Relaxed structures from a DFT study of Re on Au's site at the 1/2⟨110⟩ 60° dislocation in Au (Fm-3m)

They can include metastable forms and reference structures, such as a clean host or a free molecule. Learned potentials proposed many of the starting structures, and made any amorphous part.

The defect in the dipole's cell (Au629Re), relaxed in PBEsol with the first 426 atoms held:
630
Lattice="43.9403 0 -0.7218 1.2405 28.2963 0.7132 0 0 8.6613" pbc="T T T"
Au 30.898 0.944 -0.379
Au 36.045 0.956 -0.277
Au 27.482 3.318 -0.309
Au 32.586 3.256 -0.284
Au 22.343 3.484 -0.265
Au 42.462 10.467 -0.264
Au 44.093 12.923 -0.321
Au 37.706 3.279 -0.156
Au 29.203 5.614 -0.243
Au 34.266 5.583 -0.192
Au 24.117 5.735 -0.234
Au 30.933 7.942 -0.177
Au 25.957 8.037 -0.189
Au 40.888 8.031 -0.162
Au 37.557 10.347 -0.157
Au 39.202 12.779 -0.186
Au 40.848 15.215 -0.201
Au 42.473 17.647 -0.219
Au 41.219 1.049 -0.068
Au 39.33 5.637 -0.109
Au 35.922 7.942 -0.146
Au 32.637 10.303 -0.128
Au 27.719 10.375 -0.126
Au 29.42 12.727 -0.066
Au 34.316 12.698 -0.105
Au 35.974 15.122 -0.09
Au 37.597 17.567 -0.061
Au 42.842 3.41 -0.025
Au 31.095 15.093 -0.016
Au 32.749 17.485 0.031
Au 39.181 20.022 -0.03
Au 34.386 19.933 0.081
Au 32.21 22.332 0.143
Au 37.485 22.38 0.122
Au 33.931 24.628 0.185
Au 3.418 10.666 0.269
Au 39.146 24.696 0.317
Au 30.442 26.945 0.264
Au 35.608 26.94 0.29
Au 1.867 8.208 0.388
Au 1.799 15.387 0.369
Au 40.818 26.998 0.543
Au 42.774 22.468 0.58
Au 0.494 5.775 0.713
Au 44.384 24.811 0.692
Au 2.457 1.239 0.805
Au 4.097 3.591 0.917
Au 33.466 0.942 1.093
Au 28.332 0.979 1.065
Au 7.662 1.351 1.085
Au 30.035 3.273 1.136
Au 35.143 3.259 1.212
Au 24.919 3.391 1.15
Au 19.751 3.582 1.217
Au 31.735 5.588 1.218
Au 26.666 5.664 1.198
Au 21.545 5.822 1.233
Au 5.761 5.899 1.224
Au 43.357 8.107 1.224
Au 40.011 10.398 1.245
Au 41.647 12.837 1.196
Au 43.294 15.285 1.17
Au 38.634 0.983 1.28
Au 9.334 3.659 1.262
Au 14.542 3.7 1.284
Au 36.798 5.597 1.295
Au 16.305 5.97 1.303
Au 33.429 7.931 1.283
Au 28.44 7.978 1.257
Au 38.409 7.977 1.301
Au 23.492 8.119 1.263
Au 18.646 8.322 1.307
Au 30.175 10.324 1.317
Au 35.1 10.313 1.308
Au 36.76 12.731 1.304
Au 38.409 15.168 1.304
Au 40.026 17.601 1.315
Au 41.597 20.023 1.274
Au 43.805 1.14 1.448
Au 40.27 3.332 1.357
Au 41.872 5.698 1.374
Au 11.007 5.981 1.366
Au 9.122 8.33 1.445
Au 13.89 8.419 1.369
Au 31.869 12.694 1.362
Au 33.537 15.089 1.395
Au 35.174 17.517 1.433
Au 10.721 10.801 1.496
Au 36.775 19.988 1.486
Au 4.005 22.616 1.545
Au 2.067 27.171 1.468
Au 5.866 10.718 1.619
Au 7.485 13.149 1.627
Au 9.132 15.587 1.625
Au 32.012 19.907 1.557
Au 7.477 20.34 1.625
Au 34.857 22.341 1.558
Au 31.326 24.63 1.641
Au 5.604 24.982 1.56
Au 7.237 27.334 1.633
Au 4.296 8.295 1.67
Au 4.246 15.476 1.737
Au 5.88 17.917 1.686
Au 2.531 20.204 1.712
Au 40.108 22.419 1.679
Au 36.535 24.66 1.654
Au 33.023 26.926 1.703
Au 0.971 10.565 1.813
Au 2.598 13.026 1.765
Au 0.98 17.745 1.847
Au 38.207 26.967 1.826
Au 41.772 24.726 1.986
Au 43.414 27.073 2.108
Au 1.488 3.501 2.22
Au 3.093 5.848 2.314
Au 5.052 1.319 2.366
Au 30.898 0.944 2.508
Au 36.045 0.956 2.61
Au 10.262 1.38 2.627
Au 27.482 3.318 2.578
Au 32.586 3.256 2.603
Au 22.343 3.484 2.622
Au 6.723 3.623 2.591
Au 29.203 5.614 2.644
Au 42.462 10.467 2.623
Au 44.093 12.923 2.566
Au 44.024 20.101 2.555
Au 37.706 3.279 2.731
Au 11.938 3.695 2.737
Au 17.148 3.66 2.698
Au 34.266 5.583 2.695
Au 24.117 5.735 2.653
Au 18.942 5.908 2.709
Au 30.933 7.942 2.711
Au 35.922 7.942 2.741
Au 25.957 8.037 2.698
Au 40.888 8.031 2.725
Au 21.054 8.219 2.725
Au 37.557 10.347 2.73
Au 39.202 12.779 2.701
Au 40.848 15.215 2.687
Au 42.473 17.647 2.668
Au 41.219 1.049 2.819
Au 39.33 5.637 2.779
Au 8.383 5.939 2.796
Au 13.651 5.997 2.784
Au 11.514 8.386 2.846
Au 16.263 8.397 2.781
Au 32.637 10.303 2.759
Au 27.719 10.375 2.761
Au 29.42 12.727 2.821
Au 34.316 12.698 2.782
Au 35.974 15.122 2.797
Au 37.597 17.567 2.826
Au 42.842 3.41 2.863
Au 13.146 10.839 2.897
Au 31.095 15.093 2.871
Au 32.749 17.485 2.918
Au 39.181 20.022 2.857
Au 1.439 22.538 2.922
Au 3.031 24.902 2.941
Au 6.713 8.3 2.967
Au 8.297 10.752 2.992
Au 9.92 13.196 3.019
Au 34.386 19.933 2.969
Au 32.21 22.332 3.03
Au 37.485 22.38 3.009
Au 6.548 22.679 3.028
Au 4.653 27.264 2.984
Au 5.044 13.1 3.134
Au 6.69 15.538 3.118
Au 8.333 17.971 3.086
Au 4.998 20.283 3.091
Au 33.931 24.628 3.072
Au 8.168 25.039 3.072
Au 3.418 10.666 3.156
Au 3.428 17.845 3.199
Au 39.146 24.696 3.204
Au 30.442 26.945 3.151
Au 35.608 26.94 3.177
Au 9.827 27.364 3.191
Au 1.867 8.208 3.275
Au 1.799 15.387 3.256
Au 40.818 26.998 3.43
Au 42.774 22.468 3.467
Au 0.494 5.775 3.6
Au 44.384 24.811 3.579
Au 2.457 1.239 3.692
Au 4.097 3.591 3.804
Au 33.466 0.942 3.98
Au 28.332 0.979 3.952
Au 7.662 1.351 3.972
Au 30.035 3.273 4.023
Au 24.919 3.391 4.037
Au 35.143 3.259 4.099
Au 19.751 3.582 4.104
Au 9.334 3.659 4.149
Au 31.735 5.588 4.105
Au 26.666 5.664 4.085
Au 21.545 5.822 4.12
Au 5.761 5.899 4.111
Au 28.44 7.978 4.144
Au 43.357 8.107 4.111
Au 40.011 10.398 4.132
Au 41.647 12.837 4.083
Au 43.294 15.285 4.057
Au 38.634 0.983 4.167
Au 40.27 3.332 4.244
Au 14.542 3.7 4.171
Au 36.798 5.597 4.182
Au 16.305 5.97 4.191
Au 33.429 7.931 4.17
Au 38.409 7.977 4.188
Au 23.492 8.119 4.15
Au 18.646 8.322 4.194
Au 30.175 10.324 4.204
Au 35.1 10.313 4.195
Au 31.869 12.694 4.249
Au 36.76 12.731 4.191
Au 38.409 15.168 4.191
Au 40.026 17.601 4.202
Au 41.597 20.023 4.161
Au 43.805 1.14 4.335
Au 41.872 5.698 4.261
Au 11.007 5.981 4.253
Au 9.122 8.33 4.332
Au 13.89 8.419 4.257
Au 33.537 15.089 4.282
Au 35.174 17.517 4.32
Au 10.721 10.801 4.383
Au 32.012 19.907 4.444
Au 36.775 19.988 4.373
Au 34.857 22.341 4.445
Au 4.005 22.616 4.433
Au 5.604 24.982 4.447
Au 2.067 27.171 4.355
Au 5.866 10.718 4.506
Au 7.485 13.149 4.514
Au 9.132 15.587 4.512
Au 7.477 20.34 4.512
Au 31.326 24.63 4.528
Au 36.535 24.66 4.541
Au 7.237 27.334 4.52
Au 4.296 8.295 4.557
Au 4.246 15.476 4.624
Au 5.88 17.917 4.573
Au 2.531 20.204 4.599
Au 40.108 22.419 4.566
Au 33.023 26.926 4.59
Au 0.971 10.565 4.7
Au 2.598 13.026 4.652
Au 0.98 17.745 4.734
Au 38.207 26.968 4.713
Au 41.772 24.726 4.873
Au 43.414 27.073 4.996
Au 1.488 3.501 5.107
Au 3.093 5.848 5.201
Au 5.052 1.319 5.253
Au 30.898 0.944 5.395
Au 44.024 20.101 5.442
Au 36.045 0.956 5.497
Au 10.262 1.38 5.514
Au 27.482 3.318 5.465
Au 32.586 3.256 5.49
Au 22.343 3.484 5.51
Au 6.723 3.623 5.478
Au 29.203 5.614 5.531
Au 24.117 5.735 5.54
Au 42.462 10.467 5.51
Au 44.093 12.923 5.453
Au 37.706 3.279 5.618
Au 11.938 3.695 5.624
Au 17.148 3.66 5.586
Au 34.266 5.583 5.582
Au 18.942 5.908 5.596
Au 30.933 7.942 5.598
Au 35.922 7.942 5.628
Au 25.957 8.037 5.586
Au 40.888 8.031 5.612
Au 21.054 8.219 5.612
Au 32.637 10.303 5.647
Au 37.557 10.347 5.617
Au 27.719 10.375 5.648
Au 39.202 12.779 5.588
Au 40.848 15.215 5.574
Au 42.473 17.647 5.555
Au 41.219 1.049 5.706
Au 39.33 5.637 5.666
Au 8.383 5.94 5.683
Au 13.651 5.997 5.671
Au 11.514 8.386 5.733
Au 16.263 8.397 5.668
Au 29.42 12.727 5.709
Au 34.316 12.698 5.669
Au 35.974 15.122 5.685
Au 37.597 17.567 5.713
Au 39.181 20.022 5.744
Au 42.842 3.41 5.75
Au 13.145 10.839 5.784
Au 31.095 15.093 5.758
Au 32.749 17.485 5.805
Au 1.439 22.538 5.809
Au 3.031 24.902 5.828
Au 6.713 8.3 5.855
Au 8.297 10.752 5.879
Au 9.92 13.196 5.906
Au 34.386 19.933 5.856
Au 32.21 22.332 5.917
Au 37.485 22.38 5.896
Au 6.548 22.679 5.916
Au 4.653 27.264 5.871
Au 3.418 10.666 6.043
Au 5.044 13.1 6.021
Au 6.69 15.538 6.005
Au 8.333 17.971 5.973
Au 4.998 20.283 5.978
Au 33.931 24.628 5.959
Au 8.168 25.039 5.959
Au 30.442 26.945 6.038
Au 1.799 15.387 6.143
Au 3.428 17.845 6.086
Au 39.146 24.696 6.091
Au 35.608 26.94 6.064
Au 9.827 27.364 6.078
Au 1.867 8.208 6.162
Au 40.818 26.998 6.317
Au 42.774 22.468 6.354
Au 0.494 5.775 6.487
Au 44.384 24.811 6.466
Au 2.457 1.239 6.579
Au 4.097 3.591 6.692
Au 28.332 0.979 6.839
Au 33.466 0.942 6.867
Au 7.662 1.351 6.859
Au 30.035 3.273 6.91
Au 24.919 3.391 6.925
Au 43.294 15.285 6.944
Au 35.143 3.259 6.987
Au 19.751 3.582 6.991
Au 9.334 3.659 7.037
Au 31.735 5.588 6.992
Au 26.666 5.664 6.973
Au 21.545 5.822 7.007
Au 5.761 5.899 6.998
Au 28.44 7.978 7.031
Au 23.492 8.119 7.038
Au 43.357 8.107 6.999
Au 40.011 10.398 7.019
Au 41.647 12.837 6.971
Au 41.597 20.023 7.048
Au 38.634 0.983 7.053
Au 40.27 3.332 7.131
Au 14.542 3.7 7.058
Au 36.798 5.597 7.069
Au 41.872 5.698 7.149
Au 11.007 5.981 7.14
Au 16.305 5.97 7.078
Au 33.429 7.931 7.057
Au 38.409 7.977 7.075
Au 18.646 8.322 7.081
Au 13.89 8.419 7.144
Au 30.175 10.324 7.091
Au 35.1 10.313 7.083
Au 31.869 12.694 7.136
Au 36.76 12.731 7.079
Au 38.409 15.168 7.079
Au 40.026 17.601 7.09
Au 43.805 1.14 7.223
Au 9.122 8.33 7.219
Au 33.537 15.089 7.17
Au 35.174 17.517 7.208
Au 2.067 27.171 7.242
Au 10.721 10.801 7.27
Au 32.012 19.907 7.332
Au 36.775 19.988 7.26
Au 34.857 22.341 7.333
Au 4.005 22.616 7.32
Au 5.604 24.982 7.334
Au 4.296 8.295 7.444
Au 5.866 10.718 7.393
Au 7.485 13.149 7.402
Au 9.132 15.587 7.399
Au 7.477 20.34 7.399
Au 31.326 24.63 7.415
Au 36.535 24.66 7.429
Au 7.237 27.334 7.407
Au 2.598 13.026 7.539
Au 4.246 15.476 7.511
Au 5.88 17.917 7.461
Au 2.531 20.204 7.486
Au 40.108 22.419 7.454
Au 33.023 26.926 7.478
Au 0.971 10.565 7.586
Au 0.98 17.745 7.621
Au 38.207 26.967 7.601
Au 41.772 24.726 7.76
Au 43.414 27.073 7.883
Au 1.488 3.502 7.994
Au 5.052 1.319 8.14
Au 3.093 5.848 8.088
Au 44.024 20.101 8.33
Au 10.262 1.38 8.401
Au 6.723 3.623 8.365
Au 11.938 3.695 8.511
Au 17.148 3.66 8.472
Au 18.942 5.908 8.483
Au 21.054 8.219 8.499
Au 8.383 5.939 8.569
Au 13.651 5.997 8.558
Au 11.514 8.386 8.62
Au 16.263 8.397 8.555
Au 6.713 8.3 8.741
Au 13.146 10.839 8.671
Au 1.439 22.538 8.695
Au 3.031 24.902 8.715
Au 8.297 10.752 8.766
Au 9.92 13.196 8.793
Au 6.548 22.679 8.802
Au 8.168 25.039 8.846
Au 4.653 27.264 8.757
Au 5.044 13.1 8.908
Au 6.69 15.538 8.892
Au 8.333 17.971 8.86
Au 4.998 20.283 8.865
Au 3.428 17.845 8.973
Au 9.827 27.364 8.965
Au 25.76 1.048 -0.359
Au 20.596 1.244 -0.286
Au 24.539 12.892 -0.034
Au 26.215 15.23 0.037
Au 21.35 15.463 0.077
Au 27.899 17.573 0.1
Au 23.077 17.763 0.144
Au 29.631 19.94 0.146
Au 24.824 20.121 0.203
Re 19.927 20.293 0.221
Au 26.919 22.433 0.22
Au 28.717 24.679 0.229
Au 21.713 22.56 0.268
Au 23.503 24.837 0.304
Au 25.263 27.091 0.326
Au 20.109 27.288 0.395
Au 23.18 1.141 1.118
Au 18.012 1.333 1.192
Au 12.85 1.398 1.217
Au 25.274 10.452 1.324
Au 20.418 10.672 1.36
Au 15.573 10.834 1.416
Au 26.976 12.796 1.393
Au 22.106 13.009 1.428
Au 12.358 13.235 1.533
Au 17.242 13.205 1.47
Au 28.652 15.143 1.456
Au 23.784 15.334 1.507
Au 18.918 15.565 1.534
Au 30.322 17.504 1.511
Au 14.026 15.639 1.563
Au 25.482 17.674 1.575
Au 20.616 17.93 1.588
Au 10.791 18.01 1.618
Au 15.724 18.015 1.603
Au 27.24 20.023 1.623
Au 22.357 20.214 1.64
Au 12.463 20.393 1.638
Au 17.486 20.359 1.637
Au 29.553 22.366 1.625
Au 9.081 22.722 1.625
Au 24.317 22.515 1.691
Au 19.223 22.622 1.688
Au 14.139 22.739 1.705
Au 26.112 24.76 1.71
Au 10.732 25.062 1.704
Au 27.855 27.006 1.732
Au 20.949 24.936 1.769
Au 15.842 25.06 1.786
Au 22.684 27.195 1.806
Au 12.408 27.381 1.824
Au 17.546 27.347 1.856
Au 25.761 1.049 2.528
Au 20.597 1.245 2.601
Au 15.431 1.387 2.657
Au 22.841 10.558 2.782
Au 17.998 10.773 2.828
Au 24.538 12.892 2.854
Au 19.677 13.124 2.892
Au 14.799 13.239 2.942
Au 26.216 15.229 2.925
Au 21.349 15.473 2.961
Au 11.576 15.626 3.032
Au 16.47 15.605 2.991
Au 27.898 17.574 2.989
Au 23.046 17.796 3.032
Au 13.256 18.026 3.049
Au 29.634 19.941 3.032
Au 18.16 17.946 3.066
Au 24.817 20.123 3.085
Au 19.931 20.293 3.077
Au 9.965 20.378 3.068
Au 14.976 20.39 3.089
Au 26.923 22.433 3.107
Au 11.615 22.739 3.112
Au 28.718 24.679 3.116
Au 21.779 22.617 3.169
Au 16.687 22.713 3.156
Au 23.534 24.863 3.19
Au 18.404 24.994 3.217
Au 13.29 25.069 3.203
Au 25.272 27.1 3.213
Au 20.108 27.288 3.279
Au 14.98 27.382 3.299
Au 23.182 1.144 4.006
Au 18.013 1.33 4.08
Au 12.85 1.4 4.104
Au 25.273 10.455 4.212
Au 20.419 10.672 4.245
Au 15.572 10.831 4.304
Au 26.976 12.795 4.28
Au 22.106 13.014 4.317
Au 28.654 15.142 4.343
Au 12.357 13.234 4.42
Au 17.24 13.195 4.36
Au 23.778 15.347 4.389
Au 18.92 15.539 4.424
Au 30.323 17.504 4.398
Au 14.021 15.635 4.452
Au 25.47 17.681 4.457
Au 20.611 17.903 4.494
Au 10.793 18.01 4.505
Au 15.706 18.012 4.494
Au 27.242 20.022 4.508
Au 12.464 20.395 4.524
Au 17.464 20.353 4.545
Au 29.558 22.366 4.511
Au 9.082 22.722 4.512
Au 22.38 20.226 4.551
Au 24.34 22.517 4.581
Au 14.154 22.736 4.587
Au 19.228 22.658 4.6
Au 26.122 24.764 4.598
Au 10.732 25.063 4.591
Au 27.859 27.008 4.621
Au 20.951 24.956 4.658
Au 15.851 25.053 4.668
Au 22.688 27.202 4.695
Au 12.408 27.383 4.711
Au 17.545 27.35 4.741
Au 25.762 1.05 5.416
Au 20.597 1.244 5.489
Au 15.432 1.386 5.546
Au 22.842 10.556 5.669
Au 17.997 10.771 5.716
Au 24.537 12.898 5.739
Au 19.678 13.118 5.782
Au 14.799 13.239 5.831
Au 26.216 15.231 5.808
Au 21.347 15.477 5.86
Au 11.576 15.625 5.92
Au 16.47 15.607 5.88
Au 27.897 17.574 5.871
Au 23.045 17.796 5.926
Au 18.163 17.949 5.925
Au 13.256 18.027 5.94
Au 29.634 19.942 5.921
Au 24.816 20.123 5.983
Au 19.928 20.307 6.028
Au 9.965 20.378 5.957
Au 14.975 20.39 5.986
Au 26.924 22.434 5.994
Au 21.781 22.619 6.027
Au 11.616 22.74 5.996
Au 16.687 22.713 6.048
Au 28.719 24.679 6.004
Au 23.534 24.864 6.079
Au 18.402 24.998 6.116
Au 13.291 25.07 6.086
Au 25.272 27.1 6.101
Au 20.109 27.286 6.171
Au 14.978 27.385 6.183
Au 23.18 1.139 6.894
Au 18.013 1.332 6.966
Au 12.849 1.4 6.991
Au 25.274 10.455 7.098
Au 20.419 10.671 7.132
Au 15.573 10.833 7.191
Au 26.976 12.797 7.167
Au 22.106 13.011 7.201
Au 17.241 13.202 7.249
Au 28.652 15.143 7.229
Au 12.358 13.235 7.308
Au 23.784 15.338 7.274
Au 14.026 15.639 7.341
Au 18.918 15.56 7.314
Au 30.321 17.504 7.284
Au 25.482 17.676 7.339
Au 20.614 17.938 7.403
Au 10.791 18.009 7.392
Au 15.725 18.017 7.383
Au 27.24 20.023 7.394
Au 12.464 20.394 7.41
Au 29.554 22.365 7.399
Au 9.081 22.723 7.399
Au 22.357 20.223 7.46
Au 17.484 20.367 7.454
Au 24.317 22.516 7.472
Au 19.22 22.631 7.51
Au 14.142 22.739 7.469
Au 26.113 24.759 7.488
Au 20.949 24.935 7.546
Au 10.733 25.062 7.478
Au 15.842 25.063 7.549
Au 27.855 27.006 7.508
Au 22.683 27.193 7.585
Au 17.546 27.349 7.628
Au 12.408 27.381 7.598
Au 15.432 1.383 8.433
Au 22.841 10.557 8.555
Au 17.998 10.773 8.603
Au 19.677 13.12 8.667
Au 14.801 13.245 8.717
Au 11.577 15.625 8.807
Au 16.483 15.633 8.766
Au 13.255 18.025 8.825
Au 18.201 18.013 8.826
Au 9.967 20.378 8.842
Au 14.965 20.39 8.869
Au 11.613 22.74 8.884
Au 16.644 22.739 8.936
Au 18.397 25.002 9
Au 13.291 25.069 8.975
Au 14.978 27.384 9.071

The defect in the perfect supercell (Au242Re), relaxed in PBEsol with the first 39 atoms held:
243
Lattice="22.5026 0 1.4436 12.5015 21.2157 1.4436 0 0 8.6613" pbc="T T T"
Au 7.501 7.072 1.444
Au 9.168 9.429 1.444
Au 8.334 4.715 2.887
Au 10.001 7.072 2.887
Au 6.667 9.429 2.887
Au 11.668 9.429 2.887
Au 18.336 11.787 2.887
Au 23.336 11.787 2.887
Au 20.002 14.144 2.887
Au 21.669 16.501 2.887
Au 7.501 7.072 4.331
Au 9.168 9.429 4.331
Au 20.836 11.787 4.331
Au 25.836 11.787 4.331
Au 22.503 14.144 4.331
Au 8.334 4.715 5.774
Au 10.001 7.072 5.774
Au 6.667 9.429 5.774
Au 11.668 9.429 5.774
Au 18.336 11.787 5.774
Au 23.336 11.787 5.774
Au 20.002 14.144 5.774
Au 21.669 16.501 5.774
Au 7.501 7.072 7.218
Au 9.168 9.429 7.218
Au 20.836 11.787 7.218
Au 25.836 11.787 7.218
Au 22.503 14.144 7.218
Au 8.334 4.715 8.661
Au 10.001 7.072 8.661
Au 6.667 9.429 8.661
Au 11.668 9.429 8.661
Au 18.336 11.787 8.661
Au 23.336 11.787 8.661
Au 20.002 14.144 8.661
Au 21.669 16.501 8.661
Au 20.836 11.787 10.105
Au 25.836 11.787 10.105
Au 22.503 14.144 10.105
Au 2.476 -0.001 1.436
Au 7.5 0 1.443
Au 12.509 0.001 1.445
Au 19.185 2.311 1.421
Au 4.165 2.353 1.44
Au 9.167 2.356 1.445
Au 14.165 2.354 1.448
Au 5.834 4.712 1.443
Au 10.835 4.713 1.444
Au 15.834 4.717 1.449
Au 12.502 7.071 1.444
Au 17.504 7.065 1.444
Au 14.168 9.43 1.444
Au 10.835 11.788 1.443
Au 15.835 11.786 1.443
Au 12.498 14.153 1.444
Au 14.168 16.5 1.448
Au 4.993 0 2.887
Au 10.001 0 2.886
Au 15.026 0 2.882
Au 16.679 2.348 2.883
Au 1.676 2.353 2.886
Au 6.663 2.354 2.887
Au 11.67 2.355 2.889
Au 21.681 2.372 2.904
Au 3.336 4.712 2.886
Au 13.335 4.713 2.889
Au 18.342 4.69 2.881
Au 23.338 4.717 2.885
Au 5.001 7.07 2.887
Au 15.003 7.07 2.889
Au 20 7.068 2.885
Au 25.003 7.07 2.886
Au 16.669 9.427 2.887
Au 21.669 9.428 2.886
Au 26.669 9.428 2.887
Au 8.335 11.788 2.887
Au 13.334 11.79 2.887
Au 28.336 11.787 2.888
Au 10.003 14.148 2.885
Au 15 14.146 2.888
Au 25.004 14.147 2.887
Au 30.004 14.147 2.886
Au 11.662 16.526 2.883
Au 16.668 16.503 2.889
Au 26.672 16.507 2.886
Au 31.67 16.512 2.886
Au 13.322 18.869 2.881
Au 18.335 18.861 2.889
Au 23.337 18.861 2.888
Au 28.348 18.866 2.885
Au 33.316 18.897 2.865
Au 30.051 21.211 2.867
Au 2.477 -0.001 4.336
Au 7.501 0 4.332
Au 12.509 0.001 4.331
Au 22.484 0.005 4.333
Au 19.178 2.342 4.33
Au 4.162 2.352 4.333
Au 9.167 2.356 4.33
Au 14.178 2.35 4.332
Au 5.834 4.712 4.33
Au 10.834 4.714 4.33
Au 15.842 4.707 4.331
Au 20.83 4.724 4.33
Au 12.501 7.071 4.331
Au 17.504 7.062 4.33
Au 22.502 7.074 4.331
Au 14.169 9.429 4.33
Au 19.168 9.426 4.331
Au 24.17 9.43 4.331
Au 10.836 11.79 4.331
Au 15.835 11.787 4.331
Au 17.502 14.145 4.33
Au 27.503 14.146 4.33
Au 12.499 14.153 4.331
Au 14.161 16.51 4.33
Au 19.17 16.502 4.331
Au 24.169 16.504 4.331
Au 29.166 16.498 4.331
Au 15.825 18.865 4.329
Au 20.837 18.86 4.332
Au 25.841 18.864 4.329
Au 32.509 21.213 4.299
Au 30.823 18.84 4.351
Au 4.993 -0.001 5.773
Au 10.003 0 5.775
Au 15.026 0 5.782
Au 19.999 0.001 5.81
Au 16.681 2.347 5.781
Au 1.656 2.351 5.776
Au 6.666 2.355 5.773
Au 11.669 2.355 5.772
Au 21.681 2.376 5.757
Au 3.332 4.709 5.775
Au 13.335 4.713 5.772
Au 18.341 4.69 5.779
Au 23.34 4.718 5.774
Au 5 7.069 5.775
Au 15.003 7.07 5.773
Au 20 7.067 5.777
Au 25.003 7.069 5.775
Au 16.669 9.426 5.774
Au 21.667 9.428 5.775
Au 26.669 9.427 5.774
Au 8.335 11.787 5.775
Au 13.335 11.789 5.774
Au 28.335 11.785 5.774
Au 10.003 14.149 5.776
Au 15.001 14.146 5.773
Au 25.002 14.145 5.774
Au 30.003 14.141 5.774
Au 11.662 16.526 5.78
Au 16.668 16.504 5.772
Au 26.667 16.503 5.776
Au 31.676 16.493 5.775
Au 13.325 18.868 5.779
Au 18.334 18.861 5.772
Au 23.34 18.861 5.774
Au 28.326 18.861 5.777
Au 33.327 18.874 5.775
Au 30.021 21.211 5.775
Au 7.498 -0.001 7.219
Au 12.51 0.001 7.217
Au 17.545 0.004 7.243
Au 22.459 -0.001 7.238
Au 19.187 2.318 7.24
Au 4.165 2.353 7.217
Au 9.166 2.356 7.217
Au 14.166 2.355 7.213
Au 5.833 4.712 7.218
Au 10.836 4.713 7.216
Au 15.835 4.717 7.213
Au 20.835 4.703 7.22
Au 12.502 7.071 7.218
Au 17.505 7.063 7.217
Au 22.501 7.069 7.219
Au 14.169 9.43 7.218
Au 19.168 9.427 7.218
Au 24.169 9.428 7.218
Au 10.835 11.788 7.217
Au 15.835 11.786 7.218
Au 17.501 14.145 7.218
Au 27.503 14.145 7.219
Au 12.499 14.151 7.217
Au 14.169 16.5 7.213
Au 19.168 16.503 7.218
Au 24.169 16.504 7.218
Au 29.168 16.498 7.22
Au 30.824 18.845 7.203
Au 15.838 18.861 7.214
Au 20.837 18.86 7.217
Au 25.838 18.863 7.222
Au 4.993 -0.001 8.663
Au 10.005 0.001 8.66
Au 15.018 0.003 8.662
Au 1.657 2.35 8.657
Au 21.64 2.314 8.661
Au 6.668 2.354 8.661
Au 11.667 2.356 8.661
Au 16.644 2.376 8.663
Au 3.33 4.71 8.659
Au 13.335 4.713 8.661
Au 18.337 4.7 8.662
Au 23.324 4.696 8.66
Au 4.999 7.069 8.661
Au 15.003 7.072 8.661
Au 20.002 7.067 8.662
Au 25.001 7.068 8.661
Au 16.67 9.426 8.661
Au 21.669 9.428 8.662
Au 26.671 9.43 8.661
Au 8.335 11.788 8.661
Au 13.334 11.79 8.661
Au 28.338 11.79 8.662
Au 10.001 14.148 8.661
Au 15.001 14.144 8.661
Au 25.004 14.147 8.662
Au 30.006 14.15 8.663
Au 11.666 16.516 8.661
Au 16.668 16.503 8.662
Au 26.674 16.507 8.664
Au 31.673 16.515 8.665
Au 13.358 18.84 8.66
Au 18.337 18.86 8.662
Au 23.336 18.861 8.662
Au 28.346 18.865 8.666
Au 33.323 18.899 8.684
Au 14.986 21.213 8.661
Au 20.833 4.701 10.102
Au 22.5 7.066 10.103
Au 19.168 9.428 10.105
Au 24.168 9.426 10.104
Au 17.501 14.145 10.105
Au 27.506 14.148 10.105
Au 19.168 16.503 10.106
Au 24.171 16.504 10.105
Au 29.182 16.52 10.107
Au 15.837 18.861 10.109
Au 20.837 18.86 10.106
Au 25.839 18.863 10.106
Au 30.866 18.897 10.102
Re 32.504 21.213 10.104
Au 34.962 21.209 11.522
